Ag5Pt (space group P-6m2) by LDA => density of states N(E) averaged over approximately EF ± 0.2 eV 0.319 states/eV per atom
Al2PAs (space group Pmc21), at a pressure of 4 GPa by HSE06 => computed minimum vertical band gap 2.467 eV
WSi (space group P4/nmm), +2% uniaxial strain along [100], other dimensions held by OFR2 => density of states N(E) averaged over approximately EF ± 0.2 eV 0.263 states/eV per atom, mean carrier speed at the Fermi energy 4.482 10⁵ m/s, strain-induced change in total energy 6.259 meV per atom, applied uniaxial stress (σ > 0 for tension) 7.246 GPa
RbMgAuTe2 (space group Cmme) by PET-OMAD-S (machine-learned potential) => bulk modulus K 18 GPa